{"compound": "tetragonal Ta₂NbSb", "space_group": "No. 131", "system": "Cr-for-Nb substitution, 1/8 substitution", "method": "HSE06 hybrid DFT", "density of states within about 0.4 eV of the Fermi level [states/eV per atom]": 0.320}
{"compound": "tetragonal Zr₃Pd₂In", "space_group": "No. 123", "system": "Cd-for-In substitution, 1/4 substitution", "method": "r2SCAN+SOC", "density of states within about 0.4 eV of the Fermi level [states/eV per atom]": 0.889}
{"compound": "Zr3Ir", "space_group": "Pm-3n", "method": "GGA-PBEsol", "density of states within about 0.4 eV of the Fermi level [states/eV per atom]": 1.165, "highest zone-centre vibration of the computed cell [cm⁻¹]": 250.5}
{"compound": "hexagonal ZrCu₂Sn", "space_group": "No. 194", "system": "neutral H interstitial, supercell of 32 atoms", "method": "HSE06 hybrid DFT", "density of states within about 0.4 eV of the Fermi level [states/eV per atom]": 0.259}
{"compound": "tetragonal MgSc₂Ru₄Al", "space_group": "No. 123", "system": "Ge-for-Al substitution, 1/4 substitution", "method": "GGA-PBEsol", "density of states within about 0.4 eV of the Fermi level [states/eV per atom]": 0.975}
{"compound": "tetragonal TiNbCo₄Al₂", "space_group": "No. 115", "system": "neutral Nb vacancy, supercell of 32 atoms", "method": "HSE12s", "density of states within about 0.4 eV of the Fermi level [states/eV per atom]": 0.541}
{"compound": "Co2AgAl2", "space_group": "R3m", "method": "r2SCAN+rVV10", "density of states within about 0.4 eV of the Fermi level [states/eV per atom]": 0.542, "spin polarisation near the Fermi level [%]": -38.43, "largest spin moment on one atom [μB]": 1.639}
{"compound": "cubic HfFeRhIn", "space_group": "No. 216", "method": "HSE06 hybrid DFT", "density of states within about 0.4 eV of the Fermi level [states/eV per atom]": 0.098}
{"compound": "CaCu11Si", "space_group": "P-1", "system": "neutral H interstitial, 26-atom cell", "method": "DFT-LDA", "density of states within about 0.4 eV of the Fermi level [states/eV per atom]": 0.307}
{"compound": "ScV2B6", "space_group": "P6/mmm", "system": "neutral V vacancy, 27-atom cell", "method": "MVS", "density of states within about 0.4 eV of the Fermi level [states/eV per atom]": 0.223}
{"compound": "Fe5Al8", "space_group": "I-43m", "method": "GGA-PBEsol", "density of states within about 0.4 eV of the Fermi level [states/eV per atom]": 0.545, "spin polarisation near the Fermi level [%]": -50.51, "largest spin moment on one atom [μB]": 1.797}
{"compound": "CsCl-type NpAs", "method": "r2SCAN meta-GGA", "density of states within about 0.4 eV of the Fermi level [states/eV per atom]": 0.919, "spin polarisation near the Fermi level [%]": 91.68, "largest spin moment on one atom [μB]": 3.758, "lab value": "NpAs (NaCl type, Fm-3m): ordered moment 2.5 μB (single crystal, for Np, field-induced ferromagnetic state at 50 kOe, neutron diffraction)"}
{"compound": "tetragonal Y₂GaSi₂", "space_group": "No. 127", "method": "HISS", "density of states within about 0.4 eV of the Fermi level [states/eV per atom]": 0.280}
{"compound": "tetragonal Zr₆In₄AlGa", "space_group": "No. 139", "method": "HISS", "density of states within about 0.4 eV of the Fermi level [states/eV per atom]": 0.486, "highest zone-centre vibration of the computed cell [cm⁻¹]": 320.2, "energy of mixing from Zr3In2Al and Zr3In2Ga in the P4/mmm structure [meV/atom]": 1.905}
{"compound": "tetragonal HfPd₂Ag", "space_group": "No. 123", "method": "GGA-PBEsol", "density of states within about 0.4 eV of the Fermi level [states/eV per atom]": 0.345}
{"compound": "rhombohedral In₃Te₄", "space_group": "No. 166", "system": "Al-for-In substitution (site 1 of 2), 1/12 substitution", "method": "vdW-DF-C09", "remark": "doubtful", "density of states within about 0.4 eV of the Fermi level [states/eV per atom]": 0.262}
{"compound": "hexagonal ZrTe₂", "space_group": "No. 186", "method": "TASK", "density of states within about 0.4 eV of the Fermi level [states/eV per atom]": 0.170}
{"compound": "monoclinic RhBi₄", "space_group": "No. 12", "system": "neutral N interstitial, supercell of 30 atoms", "method": "r2SCAN+rVV10", "density of states within about 0.4 eV of the Fermi level [states/eV per atom]": 0.480}
{"compound": "cubic Pd₃Sb₂S₂", "space_group": "No. 199", "system": "neutral B interstitial, supercell of 28 atoms", "method": "GGA-PBEsol", "density of states within about 0.4 eV of the Fermi level [states/eV per atom]": 0.358}
{"compound": "C15 NbCr₂", "system": "Mg-for-Nb substitution, 1/8 substitution", "method": "optB88-vdW", "density of states within about 0.4 eV of the Fermi level [states/eV per atom]": 0.939}
{"compound": "trigonal W₂AgCuAl₈", "space_group": "No. 149", "system": "Nb-for-W substitution (next to 9 Al and 3 Cu), 1/6 substitution", "method": "GGA-PBEsol", "density of states within about 0.4 eV of the Fermi level [states/eV per atom]": 0.519}
{"compound": "tetragonal Pd₂AuSn", "space_group": "No. 123", "method": "r2SCAN+D3(BJ)", "density of states within about 0.4 eV of the Fermi level [states/eV per atom]": 0.468}
{"compound": "SrNb6Sn6", "space_group": "P6/mmm", "method": "r2SCAN meta-GGA", "density of states within about 0.4 eV of the Fermi level [states/eV per atom]": 0.514}
{"compound": "rhombohedral Ti₃ZnN", "space_group": "No. 166", "method": "HSE06 hybrid DFT", "density of states within about 0.4 eV of the Fermi level [states/eV per atom]": 0.477}
{"compound": "Ti3Co2Al3", "space_group": "P-62m", "system": "neutral Ti vacancy, 24-atom cell", "method": "r2SCAN meta-GGA", "density of states within about 0.4 eV of the Fermi level [states/eV per atom]": 0.650}
{"compound": "YZr5Ti6Ir6", "space_group": "P-1", "system": "close pair", "method": "HSE06 hybrid DFT", "density of states within about 0.4 eV of the Fermi level [states/eV per atom]": 0.569}
{"compound": "tetragonal HfRh₂Ga", "space_group": "No. 139", "system": "Ru-for-Rh substitution, 1/16 substitution", "method": "HSE03", "density of states within about 0.4 eV of the Fermi level [states/eV per atom]": 0.214}
{"compound": "hexagonal Pd₃Au₂In₃", "space_group": "No. 193", "system": "Hg-for-Au substitution, 1/8 substitution", "method": "r2SCAN meta-GGA", "density of states within about 0.4 eV of the Fermi level [states/eV per atom]": 0.405}
{"compound": "tetragonal Ba₃Ir₄In₄", "space_group": "No. 121", "system": "neutral N interstitial, supercell of 33 atoms", "method": "r2SCAN meta-GGA", "density of states within about 0.4 eV of the Fermi level [states/eV per atom]": 0.616}
{"compound": "TaW2MoAs6", "space_group": "Cm", "method": "MS-B86bl", "density of states within about 0.4 eV of the Fermi level [states/eV per atom]": 0.409}
{"compound": "Au3In4Sn2", "space_group": "I-4m2", "method": "HSE06 hybrid DFT", "remark": "doubtful", "density of states within about 0.4 eV of the Fermi level [states/eV per atom]": 0.322}
{"compound": "monoclinic NiPtBi₂O₈", "space_group": "No. 10", "system": "Sn-for-Bi substitution, 1/4 substitution", "method": "TM", "density of states within about 0.4 eV of the Fermi level [states/eV per atom]": 0.301, "spin polarisation near the Fermi level [%]": 13.89, "net spin moment of the cell [μB]": 3.085, "largest spin moment on one atom [μB]": 1.200}